Task: estimate the r²SCAN result for tin dioxide in P42/mnm (rutile structure, uniaxial tensile stress along [110]).
Answer: lowest phonon frequency at 7.5% tensile strain (small-supercell wavevectors, translational modes excluded, negative if imaginary) 1.91 THz